Calculated properties

Zr5C3Sn2 [C2/m], substitutional boron impurity at the carbon site (B_C) (site 2 of 2), 1 out of 9 by HSE -> density of states within about 0.4 eV of the Fermi level 0.241 states/eV per atom
pyrite-type IrO2, substitutional nitrogen impurity at the oxygen site (N_O), 1 out of 16 by r²SCAN -> density of states within about 0.4 eV of the Fermi level 0.545 states/eV per atom